Computed values

1. triclinic Ge3LiSbTe5 in P1: hybrid DFT (HSE06) calculated band gap 0.7 eV
2. orthorhombic Rb2Au3 intermetallic in Immm: DFT (r2SCAN) mass per unit volume 8.68 g cm⁻³, energy above the convex hull of competing phases -23 meV/atom, E_coh 2.69 eV per atom, DOS at the Fermi level 0.19 per eV per atom
3. orthorhombic SbSeY2 in Pmmn: r2SCAN+rVV10 mean linear thermal expansion coefficient at 300 K within the full quasi-harmonic approximation (r2SCAN) 12.2 ppm/°C, degree of cancellation of the positive thermal expansivity contribution by negative-γ phonon modes at T = 300 K (r2SCAN meta-GGA) 0.00 %
4. MnAl7W12O48 in P1: DFT (r2SCAN) (remark: the magnetic order is undecided) largest atomic magnetic moment 3.22 μB, μ_0M 0.04 T, magnetic energy difference ΔE = E_other − E_FM (lowest-energy other order) 0.0 meV per magnetic atom
5. orthorhombic N2SiTi4 (130) in Cmcm: DFT (r2SCAN) work function 3.8 eV
6. orthorhombic CsCrO3Cl (caesium chlorochromate) in Pnma: hybrid DFT (HSE06) calculated direct gap E_g^dir 4.37 eV
7. columbite magnesium metaniobate (010): band alignment (HSE06, as a correction to r2SCAN) (remark: about 0.7 eV more on a face of like energy) CBO with respect to cubic SiC (HSE06) 1.13 eV
8. Cs4Ga2Se5 in P-1: the study of doping limits (r2SCAN+rVV10, against HSE06's band edges) lowest Fermi level attainable by p-type doping, referenced to the VBM 0.07 eV